Calculated properties

Crystal	System	Theory	Remark	Result
amorphous SiO2 surface bearing 4.1 OH groups per nm²	reaction Mo(cht)(CO)3 → Mo(cht)(CO)2* + CO (Mo(cht)(CO)3 = tricarbonyl(cycloheptatriene)molybdenum) at a full inhibitor layer of (dimethylamino)trimethylsilane (bound by SiMe3(NMe2) + H* → SiC3H9* + C2H7N; 2.8 per nm²), cell footprint 1.45 nm²	rev-vdW-DF2//r2SCAN+rVV10	not checked against measurements; a spectator ligand has slipped on or left its metal; one patch of a glass that a learned potential made; the slab has a lower form	reaction energy (from the separated reactants to the adsorbed products) 2.47 eV
clean ruthenium (0001) surface	tricarbonyl(trimethylenemethane)ruthenium adsorbed on a full inhibitor layer of ethanol (bound by EtOH → C2H5O* + ½ H2; 5.7 per nm²), less one molecule per cell,, 10 Pa gas pressure, 1.57 nm² cell	transition-state theory on optB88-vdW//r2SCAN+rVV10	not checked against measurements; it binds more strongly between the inhibitors; with estimated vibrations	log10 of the equilibrium fractional coverage by the intact molecule, ignoring reactions (250 °C) -9.4
solid Zr(C16H20)(BH4)2 (C16H20 has SMILES CC(C)(c1ccc[cH-]1)C(C)(C)c1ccc[cH-]1)	P-1 phase, molecular solid, 2 formula units in each primitive cell	r2SCAN-D4//rev-vdW-DF2	the same calculation in rev-vdW-DF2 missed its lab check on differences between like compounds	static sublimation energy (no vibrations) 113.6 kJ/mol; sublimation enthalpy at 298 K (estimated as the static energy minus 2RT) 108.6 kJ/mol; D4 dispersion part of the static sublimation energy 65.2 kJ/mol
reaction RuCl4* + AlCl2* → AlCl3* + RuCl3* on the Al-terminated RuAl(100) surface	-	harmonic transition-state theory on optB88-vdW//rev-vdW-DF2	the same calculation in rev-vdW-DF2 missed its lab check on barriers; a bond is so stretched that an adsorbate may be little more than its pieces; the saddle is only one stage's, and another may be higher; DFT didn't follow the whole path	log10 of the backward rate constant in s⁻¹ (300 °C, per site at unit coverages) 3.0
Si(CH3)2F–OSiH3 + HF (aqueous Si–O cleavage, low-k organosilicate cluster model)	3 extra explicit H2O, [etchant] = 1 M, associative pathway	DLPNO-CCSD(T)/CBS//B3LYP-D4 plus ωB97M-V/SMD solvation	this method missed its lab check	Gibbs energy of the reactant complex relative to the separated reactants (25 °C) 34.1 kJ/mol; Gibbs energy of the first transition state relative to the separated reactants (Si-F forms and 2 H transfers, 25 °C) 80.1 kJ/mol; Gibbs energy of the intermediate relative to the separated reactants (adduct, 25 °C) 74.5 kJ/mol; Gibbs energy of the second transition state relative to the separated reactants (Si-O breaks and H transfer, 25 °C) 76.4 kJ/mol; Gibbs energy of the product complex relative to the separated reactants (25 °C) 21.9 kJ/mol
zinc blende Ge0.5Si0.5	C_Ge, ordered cell, neutral defect density 1e20 cm⁻³	PBEsol (partly with r2SCAN force constants) + T-matrix and Boltzmann transport	the same calculation in r2SCAN missed its lab check; the real, disordered material conducts heat much less well	mean phonon-defect scattering rate from the mass change alone (0.5 THz) 0.0081 ns⁻¹; mean phonon-defect scattering rate from the mass change alone (1 THz) 0.13 ns⁻¹; mean phonon-defect scattering rate from the mass change alone (1.5 THz) 0.67 ns⁻¹; mean phonon-defect scattering rate from the mass change alone (2 THz) 2.5 ns⁻¹; mean phonon-defect scattering rate from the mass change alone (3 THz) 26 ns⁻¹; mean phonon-defect scattering rate from the mass change alone (4 THz) 60 ns⁻¹
amorphous InGaZnO4 of low density (4.75 g/cm³)	O atom (bonded to 1 In and 2 Zn at 1.89 to 2.03 Å), defect-free, quenched sample 7	HSE06 on r2SCAN geometries	such values missed their lab check; a learned potential made the glass	quadrupole coupling C_Q of ¹⁷O 5.73 MHz
asymmetric 44.4° grain boundary (1 -11 5)/(-1 -1 1) (Σ21) in bcc Mo	-	r²SCAN	-	excess volume per area 0.25 Å; shortest Mo-Mo distance 2.44 Å
CH3F adsorbed on bare Co(0001)	coverage 1.19 per nm², intact	r2SCAN+rVV10	-	deformation energy of the surface 0.02 eV; deformation energy of the adsorbate 0.01 eV; interaction energy of the deformed adsorbate and surface -0.36 eV; nonlocal dispersion term of the adsorption energy -0.17 eV; zero-point energy change on adsorption 0.02 eV; highest harmonic wavenumber of the adsorbate 3139 cm-1
S substituting for Ni at the metastable form of the coincidence interface of NiAl(110) with N-terminated wurtzite AlN(000-1)	one solute per 0.93 nm² of interface, lattice-matched at 8:11 surface cells with a 12.4° twist, mismatch strain of 3.7% and -2.7% taken up by AlN	r²SCAN	not checked against measurements; an idealized interface, with no sites tried inside the AlN; the clean interface may be only metastable; a lower, rearranged form isn't counted	segregation energy from a substitutional site in bulk NiAl (negative if bound) (most stable site) -2.87 eV
In-Ga-Zn oxide (amorphous, 3:2:1 metal atomic ratio)	In atom (bonded to 6 O at 2.05 to 2.39 Å), non-defective cell, melt-quench realization 1	r2SCAN with semicore states	such values missed their lab check, which had only other elements; a learned potential made the glass	quadrupole coupling C_Q of ¹¹⁵In -221 MHz
amorphous Si3N4 with 4.3 NH2 and 4.3 NH per 100 Å² of surface	bis(ethylcyclopentadienyl)ruthenium adsorbed on a full inhibitor layer of butylamine (bound by BuNH2 → C4H11N*; 1.7 per nm²), less one molecule per cell,, cell footprint 1.16 nm²	optB88-vdW//r2SCAN+rVV10	not checked against measurements; one patch of a glass that a learned potential made; the slab has a lower form	molecular adsorption energy (negative if bound) -1.31 eV